Simulation summary

Formula & Space group & Case & Functional & Result \\
\hline
Rb2Pb2PAs & P3m1 & - & DFT (PBEsol) & lowest optical phonon frequency at Γ (imaginary shown as negative) 27.82 cm^-1 \\
cubic Cu7Cd & Fm-3m, cubic & - & GFN1-xTB (tight binding) & lowest optical phonon frequency at Γ (imaginary shown as negative) 49.26 cm^-1 \\
orthorhombic Mg2ZnAl & Amm2, orthorhombic & - & PET-OMat-S (machine-learned potential) & lowest optical phonon frequency at Γ (imaginary shown as negative) 88.44 cm^-1 \\
PdRu8 & I4/mmm & - & HSE06 hybrid DFT & lowest optical phonon frequency at Γ (imaginary shown as negative) 116.5 cm^-1 \\
cubic Zn2Pd6B & Fm-3m, cubic & - & DFT (PBEsol) & lowest optical phonon frequency at Γ (imaginary shown as negative) -47.88 cm^-1 \\
trigonal Zr3VIn2C2 & P3m1, trigonal & - & DFT (PBEsol) & lowest optical phonon frequency at Γ (imaginary shown as negative) 65.55 cm^-1 \\
rhombohedral Ga6AlN6Sb & R3m, rhombohedral & - & PET-MAD-S 1.6 (machine-learned potential) & lowest optical phonon frequency at Γ (imaginary shown as negative) 32.48 cm^-1 \\
orthorhombic Ti2N2S & Cmc21, orthorhombic & +1% strain applied along the [001] axis & DFT (PBEsol) & lowest optical phonon frequency at Γ (imaginary shown as negative) 63.70 cm^-1; one-third of the trace of the high-frequency dielectric tensor 8.015; direction-averaged n(0) 2.831 \\
cubic CaLu2O4 & Fd-3m, cubic & - & CAM-B3LYP & lowest optical phonon frequency at Γ (imaginary shown as negative) 76.96 cm^-1 \\
trigonal La6Co2Ni & P-31m, trigonal & - & DFT (PBEsol) & lowest optical phonon frequency at Γ (imaginary shown as negative) 41.78 cm^-1 \\
orthorhombic Cs3H2F & Immm, orthorhombic & - & DFT (PBEsol) & lowest optical phonon frequency at Γ (imaginary shown as negative) 38.56 cm^-1; onset of the high-absorption region (α ≥ 10/μm) 3.405 eV; reflectance R at λ = 589 nm 9.567 %; real part of the complex refractive index at 589 nm 1.896; extinction coefficient k at 589 nm 0.000; real part of the complex refractive index at 193 nm 1.696 \\
rhombohedral YVNi2Sn2 & R3m, rhombohedral & - & MACE-MPA-0 (machine-learned potential) & lowest optical phonon frequency at Γ (imaginary shown as negative) 75.45 cm^-1 \\
trigonal Ba3ScAl2O9 & P-3m1, trigonal & - & CHGNet 0.3.0 (machine-learned potential) & lowest optical phonon frequency at Γ (imaginary shown as negative) -136.2 cm^-1 \\
monoclinic SiMnSe4 & C2/m, monoclinic & - & rVV10 & lowest optical phonon frequency at Γ (imaginary shown as negative) 96.01 cm^-1 \\
tetragonal V8W & I4/mmm, tetragonal & - & r2SCAN meta-GGA & lowest optical phonon frequency at Γ (imaginary shown as negative) 131.2 cm^-1 \\
monoclinic Al2B4PAs5 & Cm, monoclinic & - & SevenNet-l3i5 (machine-learned potential) & lowest optical phonon frequency at Γ (imaginary shown as negative) 67.05 cm^-1 \\